Q: What does r²SCAN give for the B2C2Mg (112) surface [#64] (terminated by a half layer of B4C2 over C, from the bulk band edges)?
A: The VBM depth below vacuum is 4.3 eV.

Q: What does r²SCAN give for the (001) surface of KSi2P3 [C2/c] (ending in P over K, from the bulk band edges)?
A: The VBM depth below vacuum is 4.5 eV.

Task: estimate the r²SCAN result for the N12P6SeZn4 (100) surface [#217] (terminated by 2 N over P4Se, from the bulk band edges).
Answer: VBM depth below vacuum 7.6 eV

Task: estimate the HSE result for the In2MgO4 (001) surface [#91] (terminated by a half layer of In over O, MgInO3, In, MgInO3, O, In and MgInO4, from the bulk band edges).
Answer: VBM depth below vacuum 7.1 eV